1. MnFeCo6Ga4 (space group Cmmm), 1 + 1 superlattice: DFT-LDA density of states within about 0.4 eV of the Fermi level 0.727 states/eV per atom, spin polarisation near the Fermi level 6.00 %, largest spin moment on one atom 2.815 μB